Relaxed structures from a DFT study of Al on Hf's site near the interface of amorphous HfO2 on amorphous Al2O3

They can include metastable forms and reference structures, such as a clean host or a free molecule. Learned potentials proposed many of the starting structures, and made any amorphous part.

A periodic cell (Al53Hf39O158, charge +2, net moment 1 μB), relaxed in r2SCAN:
250
Lattice="11 0 0 0 11 0 0 0 23.3476" pbc="T T T"
Al 1.531 2.04 0.041
O 6.727 2.741 0.002
Al 7.748 5.726 0.106
O 2.438 0.58 0.49
Hf 4.806 2.311 0.455
O 3.761 5.646 0.531
Hf 1.411 9.845 0.528
O 9.813 3.045 0.716
O 6.94 7.223 0.71
Hf 8.26 1.794 0.85
O 1.664 7.837 1.025
Hf 4.591 10.07 1.011
Hf 7.998 8.884 1.136
O 9.825 7.839 1.243
O 0.506 5.031 1.346
O 4.384 7.928 1.393
O 8.549 10.918 1.506
O 7.589 5.044 1.747
O 1.056 2.196 1.793
Hf 5.343 5.894 1.852
O 6.29 9.784 1.936
O 5.103 3.796 1.953
O 4.501 1.137 2.053
Al 10.923 3.495 2.299
O 0.552 10.031 2.341
O 3.084 10.003 2.357
O 7.119 1.794 2.63
Hf 2.397 0.934 2.812
Hf 2.835 8 2.985
Hf 10.587 8.426 3.12
O 3.732 6.222 3.221
O 8.422 9.029 3.216
O 1.18 4.306 3.441
Hf 7.374 10.918 3.433
O 9.52 3.517 3.478
Hf 8.277 5.2 3.605
O 6.434 6.437 3.593
O 1.11 7.205 3.554
Hf 5.35 2.683 3.691
O 9.415 6.869 4.075
O 3.524 1.92 4.162
O 9.015 0.521 4.486
O 1.319 0.869 4.48
O 7.022 3.895 4.476
O 4.491 4.285 4.61
Hf 2.596 5.222 4.679
Hf 7.399 7.938 4.744
O 3.272 8.644 4.778
O 6.353 9.739 4.781
O 10.76 9.105 5.004
O 6.502 1.467 5.1
Hf 8.446 2.438 5.082
Hf 10.816 0.06 5.502
O 1.896 3.518 5.546
Hf 5.651 5.572 5.708
O 7.718 6.011 5.706
O 4.189 0.271 6.046
O 1.246 6.073 6.031
O 5.756 7.6 5.966
Hf 4.605 9.283 6.042
O 9.98 5.029 6.086
Hf 10.45 7.168 6.073
Hf 2.654 1.625 6.164
O 10.283 2.054 6.179
O 8.576 8.541 6.203
O 3.717 5.953 6.394
O 1.425 10.994 6.847
O 8.066 3.118 6.918
O 4.366 2.821 6.998
Hf 0.577 4.109 7
Hf 5.656 1.22 7.205
O 0.838 8.199 7.322
O 9.89 10.59 7.39
O 7.724 0.777 7.494
Hf 8.392 5.06 7.506
O 6.246 5.009 7.55
Hf 7.899 9.789 7.564
Hf 2.446 6.976 7.703
O 5.855 10.106 7.688
O 1.587 2.43 7.808
O 9.553 6.865 7.848
O 3.628 8.703 7.814
Hf 9.409 1.754 8.107
O 10.037 3.78 8.403
O 1.476 5.28 8.373
Hf 0.618 9.929 8.401
O 3.821 0.769 8.607
Hf 4.886 3.998 8.701
O 5.996 2.301 8.952
O 4.103 5.88 9.302
O 8.368 9.215 9.349
O 10.975 0.805 9.365
Hf 4.252 9.909 9.42
O 8.349 5.442 9.54
Hf 2.194 1.652 9.621
O 3.158 3.504 9.672
O 2.106 10.335 9.759
O 2.135 7.284 9.856
Hf 9.41 7.301 9.865
O 10.95 8.681 9.93
O 8.838 2.156 9.991
O 5.779 8.434 9.987
Hf 2.146 5.226 10.29
O 5.82 10.909 10.418
O 0.771 3.75 10.536
Hf 9.568 4.025 10.531
O 5.604 3.952 10.792
Hf 5.615 1.845 10.914
Hf 4.567 7.098 10.865
O 10.521 6.02 10.992
Hf 7.232 9.581 11.063
O 3.711 1.478 11.217
O 3.611 8.896 11.198
Hf 10.174 0.822 11.316
Hf 1.498 8.873 11.365
O 8.361 7.843 11.482
O 1.28 1.426 11.58
O 8.218 0.259 11.763
O 8.237 4.395 12.043
O 3.189 5.956 11.978
O 6.147 6.458 12.014
O 10.16 2.682 12.112
Al 6.507 4.71 12.067
O 10.975 10.1 12.106
Al 0.872 3.154 12.219
Al 2.745 1.189 12.72
O 6.468 2.071 12.723
Al 10.737 6.249 12.762
O 1.1 7.434 12.813
Al 7.481 7.3 12.976
O 6.819 9.067 12.989
O 0.657 4.76 13.07
O 2.125 10.44 13.211
Al 8.111 1.306 13.347
O 2.247 2.887 13.351
O 9.061 6.302 13.542
O 4.264 0.61 13.613
Al 2.739 6.6 13.614
O 9.823 0.715 13.667
O 6.57 4.565 13.855
Al 0.341 10.656 13.88
Al 8.362 4.512 13.975
O 3.537 8.187 13.987
Al 5.617 1.517 14.214
O 8.622 2.78 14.303
Al 3.575 10.007 14.266
O 7.014 0.442 14.535
O 4.364 5.851 14.465
Al 1.524 4.081 14.664
O 6.743 7.282 14.728
Al 6.823 9.676 14.667
O 0.865 1.186 14.893
Al 10.22 2.098 14.913
Al 4.884 7.514 15.016
Al 5.362 4.583 15.119
O 1.944 5.834 15.051
O 10.812 9.612 15.198
O 10.826 3.796 15.306
O 5.169 9.478 15.312
O 5.198 2.775 15.397
O 8.219 9.149 15.617
O 8.415 5.176 15.783
O 3.087 10.835 15.775
Al 8.194 7.275 15.882
O 2.395 3.205 15.99
Al 2.189 1.354 16.052
O 9.973 7.049 16.183
O 9.65 1.19 16.323
Al 9.316 10.392 16.346
Al 10.242 5.159 16.407
Al 0.044 8.429 16.484
O 4.28 7.321 16.682
Al 2.292 6.253 16.79
O 5.841 4.849 16.866
Al 4.349 10.319 17.009
O 1.619 7.912 17.134
Al 5.502 2.398 17.173
O 7.25 2.813 17.35
Al 7.634 4.601 17.298
O 0.743 5.455 17.305
O 5.308 0.727 17.363
O 7.313 7.152 17.46
Al 8.521 1.631 17.57
O 10.356 9.687 17.623
O 8.02 10.954 17.611
O 2.486 1.585 17.769
Al 2.504 3.42 17.787
Al 5.583 7.622 17.815
O 9.595 4.315 17.909
O 3.202 5.174 17.906
O 5.512 9.336 18.058
O 2.951 10.12 18.2
Al 4.925 4.975 18.448
O 4.431 3.172 18.467
Al 2.12 8.695 18.639
Al 6.882 10.245 18.708
O 1.151 3.55 18.982
Al 0.13 5.044 18.973
O 7.6 5.075 19.031
O 9.13 2.048 19.152
O 5.313 6.573 19.188
O 9.73 6.745 19.227
Al 7.986 6.921 19.201
Al 10.704 10.396 19.223
Al 2.703 0.555 19.268
O 7.679 8.824 19.487
O 0.863 0.654 19.598
Al 8.829 3.834 19.579
O 0.678 8.986 19.633
O 1.136 6.269 19.864
O 3.088 7.998 19.91
O 6.747 0.468 20.096
Al 1.006 2.325 20.242
Al 10.923 7.51 20.193
O 2.759 2.045 20.35
O 5.429 4.439 20.325
Al 4.022 3.24 20.397
O 9.421 10.738 20.366
O 3.834 10.723 20.52
Al 8.314 1.276 20.561
O 10.249 4.265 20.579
Al 2.701 6.403 20.675
O 7.929 3.065 20.957
Al 5.728 6.107 21.016
O 7.307 6.929 20.985
O 3.045 4.647 21.072
Al 4.024 8.974 21.099
Al 7.259 8.672 21.185
Al 5.346 0.336 21.255
O 5.097 2.283 21.494
O 5.712 9.416 21.47
Al 6.438 3.524 21.678
O 4.366 7.075 21.711
O 10.595 7.864 21.852
O 0.493 2.466 21.984
Al 9.498 10.492 22.097
O 8.595 0.999 22.341
O 1.982 6.524 22.346
Al 10.242 3.852 22.379
O 6.365 5.112 22.513
O 8.282 9.273 22.501
Al 2.657 4.782 22.823
O 3.251 9.156 22.792
O 0.032 10.554 22.806
O 9.401 5.444 22.901
O 5.295 0.407 23.054
O 2.985 3.089 23.285
O 0.788 4.572 23.309
Hf 0.038 6.75 23.327
Al 3.343 7.346 23.318

A periodic cell (Al53Hf39O158, charge +3), relaxed in r2SCAN:
250
Lattice="11 0 0 0 11 0 0 0 23.3476" pbc="T T T"
Al 1.528 2.05 0.045
O 6.731 2.736 0.006
Al 7.747 5.724 0.107
O 2.439 0.589 0.493
Hf 4.804 2.311 0.455
O 3.766 5.652 0.528
Hf 1.418 9.851 0.537
O 9.823 3.05 0.713
O 6.94 7.226 0.702
Hf 8.275 1.804 0.86
O 1.665 7.844 1.032
Hf 4.594 10.075 1.019
Hf 8 8.883 1.139
O 9.825 7.834 1.248
O 0.555 5.027 1.301
O 4.387 7.936 1.396
O 8.551 10.92 1.511
O 7.579 5.047 1.749
O 1.068 2.207 1.799
O 5.1 3.795 1.948
Hf 5.339 5.896 1.855
O 6.293 9.786 1.943
O 4.506 1.142 2.057
Al 10.978 3.535 2.342
O 0.551 10.04 2.35
O 3.083 10.01 2.359
O 7.138 1.801 2.652
Hf 2.394 0.94 2.815
Hf 2.841 8.009 2.991
Hf 10.591 8.428 3.116
O 3.743 6.237 3.227
O 8.426 9.03 3.221
Hf 7.379 10.917 3.43
O 9.514 3.526 3.477
O 1.16 4.321 3.464
Hf 8.276 5.203 3.602
O 6.434 6.445 3.596
O 1.118 7.213 3.567
Hf 5.347 2.687 3.687
O 9.414 6.874 4.084
O 3.527 1.907 4.173
O 9.016 0.527 4.498
O 1.321 0.875 4.495
O 7.015 3.903 4.475
O 4.474 4.281 4.588
Hf 2.529 5.192 4.603
Hf 7.396 7.939 4.747
O 3.266 8.668 4.785
O 6.357 9.745 4.79
O 10.756 9.109 5.005
O 6.501 1.479 5.122
Hf 8.446 2.449 5.069
Hf 10.809 0.06 5.495
O 1.956 3.515 5.639
Hf 5.624 5.575 5.685
O 7.706 6.012 5.711
O 1.23 6.061 6.02
O 5.749 7.602 5.963
Hf 4.609 9.282 6.04
O 4.203 0.274 6.071
O 9.962 5.022 6.085
Hf 10.435 7.167 6.067
Hf 2.66 1.616 6.163
O 10.29 2.067 6.184
O 8.575 8.541 6.21
O 3.71 5.948 6.392
O 8.06 3.112 6.92
O 1.433 10.992 6.859
O 4.362 2.819 7.011
Hf 0.554 4.11 6.989
Hf 5.675 1.226 7.196
O 0.828 8.196 7.311
O 9.899 10.591 7.393
O 7.727 0.769 7.523
O 6.223 5.021 7.549
Hf 8.369 5.058 7.498
Hf 2.446 6.951 7.649
Hf 7.905 9.783 7.576
O 5.856 10.103 7.708
O 1.575 2.41 7.827
O 3.615 8.692 7.814
O 9.542 6.858 7.851
Hf 9.414 1.752 8.099
O 10.027 3.78 8.41
O 1.443 5.294 8.375
Hf 0.636 9.923 8.386
O 3.83 0.77 8.645
Hf 4.864 4.008 8.682
O 5.991 2.327 8.95
O 4.025 5.934 9.289
O 10.988 0.795 9.369
O 8.394 9.214 9.363
Hf 4.264 9.893 9.403
O 8.337 5.439 9.549
Hf 2.194 1.643 9.642
O 3.136 3.522 9.666
O 2.113 10.324 9.777
O 2.006 7.314 9.861
Hf 9.393 7.277 9.864
O 10.962 8.659 9.946
O 8.851 2.141 9.998
O 5.809 8.424 9.99
Hf 2.098 5.228 10.287
O 0.763 3.726 10.537
Hf 9.563 4.014 10.528
O 5.806 10.902 10.453
O 5.576 3.983 10.785
Hf 5.598 1.85 10.899
Hf 4.633 7.063 10.869
O 10.534 6.003 10.984
Hf 7.244 9.586 11.072
O 3.698 1.508 11.237
O 3.614 8.822 11.158
Hf 10.167 0.831 11.31
Hf 1.5 8.889 11.383
O 8.374 7.843 11.493
O 1.269 1.418 11.6
O 8.216 0.264 11.769
O 8.238 4.382 12.047
O 3.177 5.988 11.951
O 6.178 6.441 12.03
O 10.155 2.686 12.124
Al 6.511 4.685 12.072
O 10.96 10.095 12.099
Al 0.867 3.15 12.229
Al 2.736 1.194 12.733
O 6.453 2.086 12.71
Al 10.734 6.246 12.757
O 1.093 7.435 12.825
Al 7.498 7.298 12.986
O 6.821 9.062 12.992
O 0.669 4.766 13.069
O 2.121 10.42 13.192
Al 8.105 1.312 13.342
O 2.245 2.891 13.358
O 9.066 6.291 13.542
O 4.245 0.612 13.627
Al 2.719 6.615 13.597
O 9.817 0.712 13.67
O 6.572 4.562 13.861
Al 0.33 10.653 13.878
Al 8.365 4.511 13.978
O 3.537 8.187 13.977
Al 5.607 1.526 14.205
O 8.619 2.78 14.306
Al 3.568 10.002 14.267
O 4.364 5.851 14.447
O 7.003 0.452 14.524
Al 1.531 4.078 14.666
O 6.745 7.272 14.732
Al 6.822 9.688 14.665
O 0.868 1.182 14.881
Al 10.217 2.094 14.911
Al 4.891 7.523 15.006
Al 5.363 4.583 15.12
O 1.965 5.831 15.051
O 10.812 9.611 15.199
O 10.827 3.8 15.301
O 5.167 9.476 15.305
O 5.188 2.785 15.387
O 8.217 9.151 15.611
O 8.418 5.173 15.784
O 3.064 10.809 15.778
Al 8.193 7.282 15.887
O 2.389 3.196 15.995
Al 2.185 1.343 16.051
O 9.975 7.051 16.181
O 9.652 1.189 16.325
Al 9.314 10.391 16.346
Al 10.238 5.164 16.401
Al 0.046 8.432 16.488
O 4.288 7.315 16.671
Al 2.299 6.258 16.792
O 5.838 4.849 16.866
Al 4.351 10.31 17.003
O 1.623 7.912 17.135
Al 5.496 2.405 17.161
O 5.282 0.737 17.321
O 7.246 2.809 17.341
Al 7.627 4.592 17.287
O 0.741 5.462 17.3
O 7.321 7.15 17.465
Al 8.514 1.624 17.569
O 10.352 9.686 17.625
O 8.01 10.949 17.601
O 2.486 1.576 17.767
Al 2.516 3.413 17.79
Al 5.59 7.622 17.813
O 9.596 4.313 17.908
O 3.201 5.174 17.896
O 5.528 9.34 18.05
O 2.962 10.116 18.203
Al 4.918 4.976 18.448
O 4.424 3.172 18.458
Al 2.122 8.694 18.645
Al 6.905 10.227 18.723
O 1.15 3.553 18.97
Al 0.132 5.059 18.985
O 7.623 5.07 19.02
O 9.131 2.042 19.147
O 5.317 6.57 19.181
O 9.75 6.725 19.22
Al 8.004 6.926 19.202
Al 10.704 10.396 19.227
Al 2.704 0.555 19.274
O 7.708 8.816 19.492
O 0.865 0.656 19.589
Al 8.841 3.818 19.585
O 0.68 8.987 19.632
O 1.153 6.276 19.859
O 3.1 8.005 19.907
O 6.752 0.47 20.087
Al 0.998 2.327 20.242
Al 10.931 7.509 20.196
O 2.758 2.058 20.335
O 5.449 4.435 20.306
Al 4.031 3.243 20.399
O 9.424 10.74 20.369
O 3.832 10.732 20.521
Al 8.319 1.273 20.567
O 10.262 4.258 20.575
Al 2.715 6.415 20.681
O 7.937 3.063 20.958
Al 5.732 6.103 21.019
O 7.313 6.92 20.973
O 3.066 4.658 21.065
Al 4.03 8.976 21.104
Al 7.268 8.663 21.191
Al 5.354 0.336 21.253
O 5.721 9.419 21.442
O 5.104 2.284 21.488
Al 6.449 3.518 21.685
O 4.375 7.08 21.709
O 10.584 7.854 21.846
O 0.489 2.446 21.979
Al 9.499 10.492 22.104
O 8.597 1 22.346
O 1.99 6.539 22.345
Al 10.244 3.846 22.385
O 6.367 5.109 22.506
O 8.282 9.273 22.505
Al 2.66 4.788 22.818
O 3.26 9.162 22.794
O 0.036 10.535 22.804
O 9.4 5.443 22.902
O 5.293 0.403 23.05
O 0.793 4.574 23.25
O 2.988 3.093 23.272
Hf 0.039 6.75 23.328
Al 3.346 7.353 23.325

A periodic cell (Al53Hf39O158, charge +1), relaxed in r2SCAN:
250
Lattice="11 0 0 0 11 0 0 0 23.3476" pbc="T T T"
O 2.174 0.703 0.319
Hf 10.938 6.534 0.257
Hf 4.812 2.363 0.448
O 3.835 5.617 0.567
O 6.772 7.174 0.612
Hf 1.267 9.895 0.579
O 9.851 2.918 0.663
Hf 8.215 1.794 0.8
Hf 7.805 8.87 1.097
Hf 4.459 10.154 1.083
O 9.492 7.786 1.259
O 8.408 10.9 1.386
O 1.131 7.935 1.468
O 4.285 7.958 1.454
O 7.491 4.991 1.61
Hf 5.45 5.87 1.916
O 4.349 1.132 1.955
O 5.105 3.781 1.969
O 6.146 9.798 2.042
Al 10.737 3.608 2.095
O 10.323 5.339 2.058
O 0.184 10.311 2.203
O 1.248 2.773 2.307
O 2.819 10.026 2.276
O 7.02 1.771 2.534
Hf 2.322 1.218 2.739
Hf 10.504 8.563 2.921
Hf 2.875 7.928 3.022
O 8.402 9.126 3.17
Hf 8.588 5.266 3.279
O 4.061 6.278 3.391
Hf 7.392 10.955 3.446
O 9.549 3.378 3.462
O 1.617 6.283 3.489
O 6.724 6.507 3.517
Hf 5.456 2.724 3.716
O 3.614 1.984 4.136
O 9.436 7.015 4.095
O 0.98 7.481 4.056
O 9.045 0.604 4.447
O 7.207 4.015 4.37
O 1.423 0.864 4.478
O 4.697 4.275 4.718
Hf 7.556 7.961 4.745
O 3.42 8.701 4.709
Hf 2.882 5.239 4.883
O 10.768 9.218 4.87
O 6.537 9.823 4.936
O 6.567 1.557 5.094
Hf 8.526 2.545 5.057
Hf 10.861 0.122 5.436
O 1.959 3.564 5.46
Hf 5.898 5.602 5.702
O 7.859 6.117 5.829
O 5.835 7.62 5.88
O 10.115 5.056 6.009
Hf 10.578 7.217 5.97
Hf 4.712 9.31 6.044
O 4.255 0.299 6.054
Hf 2.706 1.648 6.097
O 1.4 6.072 6.119
O 10.38 2.118 6.169
O 8.73 8.556 6.245
O 3.886 5.959 6.484
O 1.484 0.036 6.822
O 8.168 3.181 6.927
O 4.421 2.844 7.014
Hf 0.672 4.13 6.965
Hf 5.71 1.253 7.213
O 0.957 8.266 7.262
O 9.953 10.661 7.357
O 7.777 0.831 7.483
Hf 8.534 5.113 7.493
Hf 7.967 9.84 7.507
O 6.357 5.023 7.569
Hf 2.512 6.997 7.748
O 5.917 10.132 7.715
O 1.696 2.453 7.782
O 9.769 6.843 7.839
O 3.725 8.711 7.804
Hf 9.476 1.804 8.063
Hf 0.681 9.973 8.345
O 10.145 3.819 8.399
O 1.575 5.268 8.397
O 3.921 0.794 8.654
Hf 4.956 4.034 8.671
O 6.064 2.34 8.95
O 0.056 0.843 9.349
O 4.166 5.901 9.322
O 8.425 9.212 9.289
Hf 4.324 9.923 9.418
O 8.431 5.474 9.533
Hf 2.254 1.666 9.605
O 3.24 3.502 9.697
O 2.168 10.346 9.733
Hf 9.506 7.317 9.815
O 2.184 7.294 9.867
O 0.021 8.715 9.897
O 8.924 2.18 9.973
O 5.835 8.441 10.003
Hf 2.208 5.208 10.294
O 5.886 10.921 10.435
O 0.832 3.74 10.543
Hf 9.622 4.044 10.517
O 5.643 3.964 10.796
Hf 5.624 1.86 10.892
Hf 4.611 7.114 10.881
O 10.592 6.022 10.975
Hf 7.314 9.583 11.018
O 3.656 8.914 11.2
Hf 10.239 0.842 11.283
O 3.741 1.464 11.25
Hf 1.543 8.882 11.337
O 8.436 7.841 11.444
O 1.322 1.425 11.591
O 8.292 0.265 11.736
O 8.268 4.392 12.042
O 3.23 5.964 11.984
O 6.197 6.462 12.017
O 10.203 2.687 12.124
Al 6.538 4.714 12.066
O 0.021 10.109 12.097
Al 0.915 3.152 12.224
Al 2.772 1.179 12.745
O 6.491 2.036 12.707
Al 10.77 6.249 12.743
O 1.123 7.439 12.804
Al 7.55 7.306 12.934
O 6.919 9.07 12.953
O 0.695 4.764 13.076
Al 8.146 1.286 13.32
O 2.155 10.438 13.257
O 2.274 2.887 13.373
O 9.097 6.292 13.532
Al 2.731 6.592 13.604
O 4.272 0.617 13.669
O 9.847 0.701 13.686
O 6.573 4.515 13.853
Al 0.361 10.64 13.877
Al 8.373 4.495 13.963
O 3.523 8.164 13.983
Al 5.66 1.499 14.211
O 8.639 2.764 14.301
Al 3.616 9.991 14.305
O 7.053 0.426 14.528
O 4.384 5.813 14.459
Al 6.845 9.658 14.627
Al 1.54 4.078 14.671
O 6.771 7.274 14.685
O 0.888 1.173 14.902
Al 10.242 2.09 14.898
Al 4.895 7.498 14.978
Al 5.364 4.535 15.123
O 1.954 5.831 15.064
O 5.198 9.425 15.222
O 10.82 9.613 15.215
O 10.839 3.795 15.313
O 5.259 2.709 15.46
O 8.21 9.164 15.644
O 8.392 5.157 15.772
O 3.116 10.827 15.84
Al 8.175 7.288 15.864
O 2.402 3.174 16
Al 2.178 1.339 16.084
O 9.943 7.044 16.176
O 9.712 1.208 16.346
Al 10.223 5.16 16.395
Al 9.312 10.408 16.358
Al 0.022 8.415 16.494
O 4.239 7.276 16.637
Al 2.305 6.283 16.791
O 5.806 4.774 16.895
O 1.593 7.923 17.185
Al 4.208 10.381 17.19
Al 5.525 2.379 17.261
Al 7.604 4.631 17.304
O 0.709 5.502 17.308
O 7.261 7.141 17.415
O 5.357 0.683 17.534
O 7.287 2.81 17.51
O 8.046 0.035 17.64
Al 8.638 1.687 17.615
O 10.313 9.643 17.635
O 2.46 1.564 17.821
Al 2.49 3.406 17.783
Al 5.527 7.614 17.779
O 9.54 4.307 17.888
O 3.153 5.155 17.893
O 5.393 9.319 18.037
O 2.796 10.136 18.314
O 4.325 3.126 18.486
Al 4.85 4.956 18.465
Al 6.742 10.357 18.597
Al 1.989 8.678 18.739
O 1.092 3.517 18.905
Al 0.138 5.085 18.969
O 7.563 5.152 19.028
O 5.244 6.58 19.144
O 9.396 2.041 19.217
Al 7.957 6.997 19.166
O 9.697 6.749 19.267
Al 10.586 10.309 19.257
Al 2.506 0.602 19.374
O 7.568 8.882 19.375
O 0.692 0.653 19.535
Al 8.76 3.916 19.557
O 0.547 8.93 19.748
Al 0.233 2.371 19.957
O 1.09 6.257 19.958
O 2.993 8.022 19.998
O 6.679 0.483 20.066
O 5.314 4.442 20.245
Al 10.832 7.436 20.382
O 9.29 10.689 20.356
Al 8.26 1.244 20.524
Al 3.87 3.275 20.458
O 10.25 4.169 20.489
O 2.574 2.025 20.616
O 3.695 10.78 20.587
O 7.764 2.99 20.699
Al 2.619 6.453 20.821
Al 5.713 6.113 20.927
O 7.256 7.006 20.915
O 2.981 4.718 21.134
Al 7.169 8.748 21.086
Al 3.925 9.033 21.143
Al 5.279 0.36 21.243
O 5.031 2.278 21.429
O 5.62 9.472 21.386
Al 6.374 3.5 21.562
O 4.403 7.097 21.688
O 0.299 2.348 21.785
O 10.514 7.602 22.045
Al 9.397 10.478 22.109
O 8.559 1.03 22.285
Al 1.918 1.877 22.344
O 6.366 5.09 22.336
Al 10.391 3.839 22.412
O 8.141 9.287 22.465
O 2.032 6.665 22.556
O 10.998 10.325 22.593
O 9.308 5.289 22.802
Al 2.554 4.804 22.923
O 3.209 9.133 22.867
O 5.214 0.417 23.046
O 3.028 3.073 23.135
O 6.717 2.748 23.233
O 0.792 4.63 23.221
Al 7.694 5.702 23.332
Al 3.571 7.304 23.277
